{"formula": "Hf3Si2", "sg": "P4/mbm", "case": "-3% isotropic strain within the (110) plane", "xc": "r²SCAN", "εzz (z normal to the (110) plane) [%]": 2.153}
{"formula": "AgCoP", "sg": "F-43m", "xc": "PBEsol", "bulk modulus B [GPa]": 151}
{"formula": "D019 Fe3Ga", "case": "uniaxial [0001] strain of +0.8%", "xc": "HSE06", "remark": "doubtful", "elastic strain energy [meV atom⁻¹]": 0.777, "σ_uniaxial (tensile > 0) [GPa]": 2.080}
{"formula": "Cs2SnCd2Te4", "sg": "C2/m", "xc": "r2SCAN+SOC", "formation enthalpy [eV atom⁻¹]": -0.79}
{"formula": "CdHgZn3S5", "sg": "R3m", "xc": "r2SCAN+D3(BJ)-ATM+SOC", "cell volume per atom [Å³/atom]": 21.6}
{"formula": "AgIF6", "sg": "Fm-3m", "xc": "SCAN0", "theoretical min. direct gap [eV]": 4.945}
{"formula": "RbKAu2S2", "sg": "Amm2", "xc": "r²SCAN", "average high-frequency dielectric constant": 4.234, "long-wavelength refractive index n∞ averaged over polarisation directions": 2.058}
{"formula": "Ag4TiSe4", "sg": "I-42m", "xc": "r²SCAN", "formation enthalpy [eV atom⁻¹]": -0.50}
{"formula": "MnFeAuAl3", "sg": "I4/mmm", "xc": "SCAN+rVV10", "density of states within about 0.4 eV of the Fermi energy [states/eV per atom]": 0.504, "degree of spin polarisation around EF [%]": -34.38, "largest atomic spin magnetic moment [μB]": 3.145}
{"formula": "Hf4GaGeC2", "sg": "P-6m2", "xc": "PBEsol", "formation enthalpy [eV atom⁻¹]": -0.86}
{"formula": "Ga3AlP2As2", "sg": "P3m1", "case": "+2.4% uniaxial strain along [1-100], other dimensions held", "xc": "r2SCAN50", "theoretical min. direct gap [eV]": 3.841}
{"formula": "Pb4GeSn3", "sg": "P-43m", "xc": "TM", "formation enthalpy [eV atom⁻¹]": 0.30}
{"formula": "Hf3Zr3C", "sg": "P1", "xc": "HSE06", "theoretical band-gap energy [eV]": 0.00}
{"formula": "Nb2Se3Te", "sg": "P-6m2", "xc": "r2SCAN+D3(BJ)", "cell volume per atom [Å³/atom]": 23.4}
{"formula": "K2BeGeCl6", "sg": "R3", "xc": "r2SCAN+SOC", "formation enthalpy [eV atom⁻¹]": -1.67}
{"formula": "ScCuS2", "sg": "R-3m", "xc": "LDA", "min. optical phonon freq. at Γ (imag. as negative) [cm-1]": 73.05}